Computed values

Q: What does LDA give for monoclinic Se4 Sn1 Ti1 (#12)?
A: The density of states within about 0.2 eV of the Fermi energy is 0.409 states/eV per atom.

Q: What does r2SCAN give for monoclinic Ba1 La1 S1 Te1 (#12)?
A: The mean separation ⟨d⟩ between tellurium and its 6 closest neighbors is 3.302 Å and the mean separation ⟨d⟩ between sulfur and its 6 closest neighbors is 3.147 Å.

Task: estimate the r2SCAN result for In4Sb3Bi (P-43m) (remark: doubtful: differences from other cells or methods may come from unequal k-meshes, smearings or other settings; without LO-TO splitting).
Answer: highest-frequency Γ mode without LO–TO splitting 168 cm^-1

Q: What does r2SCAN+D3(BJ) give for tetragonal Ag1 Ba4 C2 Li1 O10 (#121)?
A: The calculated smallest valence-to-conduction band gap at the same k-point is 2.030 eV.

Task: estimate the r2SCAN result for tetragonal Ag1 K2 O2 Rb3 Te1 (#115).
Answer: calculated VBM–CBM gap 1.66 eV

Q: What does r2SCAN give for tetragonal Ga1 Li1 S2 (#122)?
A: The CBM effective mass is 0.37 m_0.

Task: estimate the PBEsol result for Sc2PdSi2 (P4/mbm).
Answer: density of states within about 0.2 eV of the Fermi energy 0.559 states/eV per atom, G_VRH 80.08 GPa, Hill Young's modulus EH 199.0 GPa, c11 220.6 GPa, c12 92.57 GPa and c13 84.09 GPa

Q: What does PBEsol give for trigonal K3 O9 Sb1 Ta2 (#164) (remark: doubtful)?
A: The hole eff. mass (directional harmonic avg.) is 1.355 m_0.

Task: estimate the PBEsol result for trigonal Br6 Cd1 Rb1 Sc1 (#149).
Answer: E_f -1.60 eV/atom

Q: What does r2SCAN+SOC give for orthorhombic Ag1 Ba1 Ca1 Ir1 N1 (#74) (under biaxial strain of +1% in the (001) plane, other dimensions fixed)?
A: The density of states within about 0.2 eV of the Fermi energy is 0.438 states/eV per atom.

Q: What does r2SCAN give for orthorhombic Lu3 O7 Ta1 (#20)?
A: The mean atomic volume is 12.8 Å³/atom.

Q: What does vdW-DF-cx give for AlHfPtPd (F-43m) (remark: doubtful: it includes the strain energy of another functional's geometry)?
A: The E_f is -0.96 eV/atom.

Task: estimate the TASK result for hexagonal B1 Mg3 N3 (#176).
Answer: hole eff. mass (directional harmonic avg.) 1.908 m_0

Q: What does PBEsol give for BiO2 (C2/c) (+3% uniaxial strain along [001]) (remark: without LO-TO splitting)?
A: The highest-frequency Γ mode without LO–TO splitting is 642 cm^-1.

Task: estimate the optB88-vdW result for orthorhombic ordered BaMgSe0.5S1.5 (#25).
Answer: mean atomic volume 26.5 Å³/atom

Q: What does HSE06 give for tetragonal Hf2 Pd1 Sb3 (#115)?
A: The mean atomic volume is 22.0 Å³/atom.